Crystal & Symmetry & Case & Method & Result \\
\hline
Ir$_3$MoZr$_4$ & I4/mmm & neutral Zr vacancy, simulation box of 32 atoms & r2SCAN+D3(BJ)-ATM & density of states within about 0.4 eV of the Fermi level 0.426 states/eV per atom \\
CGa$_6$Zr$_{10}$ & P$\bar{3}$1m & - & DFT-LDA & density of states within about 0.4 eV of the Fermi level 0.861 states/eV per atom \\
GaGe$_2$V$_5$ & C2/c & neutral Ge on the vanadium site (6-fold site), simulation box of 32 atoms & SG4 & density of states within about 0.4 eV of the Fermi level 0.831 states/eV per atom \\
CaMg2Cu2 & I4/mmm & neutral Cu interstitial, 25-atom cell & r2SCAN meta-GGA & density of states within about 0.4 eV of the Fermi level 0.440 states/eV per atom \\
Ge$_4$Ir$_3$La$_2$Zn & C222 & neutral Ge vacancy (site 1 of 3), simulation box of 30 atoms & HSE06 hybrid DFT & density of states within about 0.4 eV of the Fermi level 0.399 states/eV per atom \\
BiLa$_{14}$Mg & P4/mmm & - & HSE12 & density of states within about 0.4 eV of the Fermi level 1.023 states/eV per atom \\
In4N3P & P3m1 & - & r2SCAN+SOC & density of states within about 0.4 eV of the Fermi level 0.073 states/eV per atom \\
NbNi$_7$ & P$\bar{6}$m2 & Cu atom occupying a Ni lattice site (site 3 of 3), sublattice concentration 1/21 & HSE06 hybrid DFT & density of states within about 0.4 eV of the Fermi level 0.560 states/eV per atom \\
Cr4GeSe8 & R-3m & - & OFR2 & density of states within about 0.4 eV of the Fermi level 0.490 states/eV per atom; spin polarisation near the Fermi level 68.31 %; largest spin moment on one atom 3.010 μB \\
C$_3$Ga$_2$Ti$_5$ & R$\bar{3}$m & neutral Ga on the C site (site 2 of 2), simulation box of 40 atoms & r2SCAN meta-GGA & density of states within about 0.4 eV of the Fermi level 0.370 states/eV per atom \\
Heusler AlCo$_2$Nb & Fm$\bar{3}$m & neutral Nb vacancy, simulation box of 32 atoms & HSE06 hybrid DFT & density of states within about 0.4 eV of the Fermi level 0.407 states/eV per atom; net spin moment of the cell 18.43 μB; largest spin moment on one atom 1.566 μB \\
Mg4RhCu3 & P4/mmm & - & vdW-DF2 & density of states within about 0.4 eV of the Fermi level 0.391 states/eV per atom \\
CuNb$_{16}$Rh$_{15}$ & I4/mmm & - & rev-vdW-DF2 & density of states within about 0.4 eV of the Fermi level 0.861 states/eV per atom \\
hcp Li & P6$_3$/mmc & - & HSE03 & density of states within about 0.4 eV of the Fermi level 0.436 states/eV per atom \\
Ba8Pd3Cu & R-3m & neutral Pd interstitial, 24-atom cell & r2SCAN meta-GGA & density of states within about 0.4 eV of the Fermi level 0.670 states/eV per atom \\
Ba$_2$Cu$_3$O$_5$ & Cmmm & neutral Cu vacancy (site 2 of 2), simulation box of 50 atoms & HSE06 hybrid DFT & density of states within about 0.4 eV of the Fermi level 0.184 states/eV per atom \\
Al$_7$Ba$_2$Ge & P$\bar{4}$m2 & neutral Al vacancy (site 4 of 5), simulation box of 40 atoms & HSE06 hybrid DFT & density of states within about 0.4 eV of the Fermi level 0.267 states/eV per atom \\
ThSi2-type Si$_2$Y & I4$_1$/amd & - & HSE06 hybrid DFT & density of states within about 0.4 eV of the Fermi level 0.354 states/eV per atom \\
AlIn$_2$Mg$_9$ & P4/mmm & neutral interstitial Al, simulation box of 48 atoms & optB86b-vdW & density of states within about 0.4 eV of the Fermi level 0.397 states/eV per atom \\
Ti$_5$V$_8$ & R$\bar{3}$m & neutral Ti vacancy (12-fold site), simulation box of 52 atoms & HSE06 hybrid DFT & density of states within about 0.4 eV of the Fermi level 1.195 states/eV per atom \\
cubic BaFeO$_3$ & Pm$\bar{3}$m & - & WC & density of states within about 0.4 eV of the Fermi level 0.256 states/eV per atom; spin polarisation near the Fermi level -20.03 %; largest spin moment on one atom 2.919 μB \\
SrTiPt2Al & I-4m2 & - & r2SCAN meta-GGA & density of states within about 0.4 eV of the Fermi level 0.868 states/eV per atom \\
Au3In3Sb & R-3 & Sn substituting for In, 1 in 12 & DFT (PBEsol) & density of states within about 0.4 eV of the Fermi level 0.374 states/eV per atom \\
Ga$_3$RhSc$_3$Si$_2$ & P31m & Zr atom occupying a Sc lattice site, sublattice concentration 1/9 & DFT (PBEsol) & density of states within about 0.4 eV of the Fermi level 0.363 states/eV per atom \\
C$_2$CuGaHf$_4$ & P$\bar{6}$m2 & - & DFT-LDA & density of states within about 0.4 eV of the Fermi level 0.505 states/eV per atom \\
Mo$_3$Se$_3$Te$_5$Ti & P1 & neutral Te vacancy (site 1 of 5), simulation box of 24 atoms & HSE06 hybrid DFT & density of states within about 0.4 eV of the Fermi level 0.288 states/eV per atom \\
Bi$_3$Pt$_2$Te & P$\bar{3}$ & - & HSE06 hybrid DFT & density of states within about 0.4 eV of the Fermi level 0.379 states/eV per atom \\
Hf$_5$Te$_4$ & I4/m & Sb atom occupying a Hf lattice site (12-fold site), sublattice concentration 1/15 & r2SCAN meta-GGA & density of states within about 0.4 eV of the Fermi level 0.509 states/eV per atom \\
Ir2Zn2Ga & P4/mbm & - & HSE12s & density of states within about 0.4 eV of the Fermi level 0.201 states/eV per atom \\
LaIr3Ni2 & P6/mmm & Pd substituting for Ni, 1 in 12 & optB88-vdW & density of states within about 0.4 eV of the Fermi level 0.933 states/eV per atom \\
Cr3Si-type Nb$_3$Si & - & - & r2SCAN+SOC & density of states within about 0.4 eV of the Fermi level 1.044 states/eV per atom \\
BaGa$_6$Ir & P4/mmm & La atom occupying a Ba lattice site, sublattice concentration 1/4 & rMS-RPBEl & density of states within about 0.4 eV of the Fermi level 0.377 states/eV per atom \\